Sr16Ca7NiTiW7O48 [P1] / r²SCANh / volume: 13.6 Å³/atom
Nb12Si11B [#38], (231) facet / PBEsol / surface energy: 1.70 J/m2
FeNi3 [Cmmm] / r2SCAN / net moment: 1.28 μB/atom; vs experimental value: FeNi3 (Cu3Au type, Pm-3m): saturation moment per atom 1.2 μB (0 K, ordered state)
Li2CdZn2SnS6 [#81] / r2SCAN / volume: 21.7 Å³/atom
Co6GaB2 [Immm] / r2SCAN / shear modulus: 112 GPa / Young's modulus: 287 GPa
Cs2PbSe2 [P21/c] / r²SCAN+rVV10 / energy of formation: -1.09 eV/atom
CsSr3Nb8O16 [#2] / r2SCAN / energy of formation: -2.81 eV/atom
Li18Be8O17 [C2] / r2SCAN / computed least direct gap: 6.30 eV
Zr7Ni4Pd21 [P63/mmc] / r2SCAN / volume: 15.4 Å³/atom
VAs2 [#140], (213) facet / r2SCAN / surface energy: 0.87 J/m2
βII-Li3VO4 / r²SCAN+U+rVV10 / bulk modulus: 72 GPa
Na15W4O20 [#2] / r²SCAN+U (remark: the magnetic order is undecided) / largest atomic moment: 0.66 μB / magnetisation: 0.02 T / lead of parallel spins over the best other order: 0.0 meV per magnetic atom
pyrochlore Nd2Zr2O7 / r2SCAN / energy of formation: -3.75 eV/atom; vs experimental value: formation enthalpy -967.24 kcal/mol (298 K)
Fe5SiB2 [#140] / r2SCAN / energy of formation: -0.27 eV/atom
Sc2Zr3Si3 [#193] / r2SCAN / density: 4.87 g/cm³ / energy above competing phases: 15 meV/atom / cohesive energy: 5.73 eV/atom / states at Fermi level: 0.39 per eV per atom
Al4Si4C7 [R-3m] / r2SCAN / shear modulus: 157 GPa / Young's modulus: 371 GPa
LiMg6GaTe8 [#216] / r²SCAN+rVV10 / shear modulus: 13 GPa / Young's modulus: 35 GPa
K2W2O7 [#14] / r²SCANh / net moment: 0.00 μB/atom
Li3Cu4Te4 [P4mm] / r2SCAN / volume: 20.3 Å³/atom
Ti3V2Ge3 [#193] / r2SCAN / volume: 15.1 Å³/atom
Rh2SnTe [#4], (100) facet / r2SCAN / adsorption energy of whole H2 in r2SCAN: -0.28 eV
IrCuZn6 [#123] / r2SCAN / density: 10.04 g/cm³ / cohesive energy: 2.64 eV/atom / states at Fermi level: 0.251 per eV per atom
NiGaSi [#129] / r2SCAN / shear modulus: 49 GPa / Young's modulus: 133 GPa
V5Ni2Ru [#115] / r2SCAN / net moment: 0.31 μB/atom
HfNbO3N [#4], (100) facet / r2SCAN / surface energy: 1.46 J/m2
La5Si2IF [#15] / r2SCAN / largest atomic moment: 0.19 μB / magnetisation: 0.00 T / size of the spin polarisation at Fermi level: 0.00 % / lead of parallel spins over the best other order: -10 meV per magnetic atom
NaDyO2 [#141] / r²SCAN+rVV10, without spin-orbit coupling, averaged at 300 K, over all directions / mean hole mass: 0.99 mₑ
CsK2Pd4Sn2 [#42] / r²SCAN+rVV10 / density: 4.54 g/cm³ / energy above competing phases: 56 meV/atom / cohesive energy: 3.36 eV/atom / states at Fermi level: 0.48 per eV per atom
chalcopyrite LiGaTe2 [#122] / the study of doping limits (r²SCAN, against HSE06's band edges) / p-type doping limit above the valence-band top: 0.18 eV / n-type doping limit below the conduction-band bottom: 0.85 eV / lower doping limit: 0.18 eV
Sc2WRu5B2 [#127], (100) facet / r2SCAN / surface energy: 2.56 J/m2
Rb3LuH6 [#14], (101) facet / G₀W₀@r²SCAN, with the vacuum from r²SCAN / ionisation energy by G0W0: 5.86 eV / electron affinity by G0W0: -0.01 eV
Y3TaN4 [#15] / r2SCAN / volume: 13.2 Å³/atom